First-principles data

CuInSTe (R3m) by vdW-DF-cx (remark: doubtful: it includes the strain energy of another functional's geometry) -> heat of formation -0.28 eV per atom
YAlSc4In2N8 (C2/m) by TPSS (remark: doubtful: it includes the strain energy of another functional's geometry) -> heat of formation -1.24 eV per atom
Ga₂AlAs₂Sb (No. 156), (112̄0) face, 10.3 Å thick layer by MACE-MPA-0 (machine-learned potential) -> surface energy per unit area 0.50 J/m²
Si (No. 206) by AM05 -> calculated gap between the highest occupied and lowest unoccupied levels 0.000 eV
MoCr₂Si₆ (No. 21), neutral vacancy on the silicon sublattice (V_Si) (next to 2 Cr, 3 Mo and 5 Si), 36 atoms per supercell by DFT-PBE (remark: doubtful: the moment doesn't fit the electron count, so bands are partly filled on this k-mesh) -> total spin moment per cell 3.212 Bohr magnetons, maximum local spin moment 0.450 Bohr magnetons
In2AlP3 (Cc), (010) surface, 10.5 Å film by DFT (LDA) -> surface energy per unit area 0.78 J/m²
ScSn3 (P63/mmc), neutral Sc vacancy, 24-atom cell by DFT-PBEsol -> average outward displacement of the defect's nearest neighbors -0.041 Å, largest displacement magnitude among host-lattice atoms 0.071 Å
HfNbCN (No. 160), neutral niobium-on-hafnium antisite defect (Nb_Hf), 28 atoms per supercell by DFT-r2SCAN -> N(E) within ~0.4 eV of E_F 0.310 states/eV per atom
ZrP₂ (No. 62), vanadium-for-zirconium substitution, substituted fraction x = 1/8 by DFT-PBE -> N(E) within ~0.4 eV of E_F 0.290 states/eV per atom
YCN (No. 12), (0 1 0) face, 5.6 Å thick layer by DFT-r2SCAN -> electron affinity (EA) 2.13 eV
Cd₆S₅Se (No. 156) by DFT-PBEsol -> lattice parameter a 4.146 Å, unit cell dimension c 20.27 Å
Ti₂CN (No. 166), (112̄0) face, 6.1 Å thick layer by WC (remark: doubtful: it includes the strain energy of another functional's geometry) -> surface energy per unit area 3.54 J/m²